Computed values

DD-PBE0 run on Br4 In1 K3 [I4/mmm], neutral vacant Br site (next to 1 In and 5 K), 32-atom cell (remark: doubtful) finished: calculated largest energy gap near the Fermi level = 2.022 eV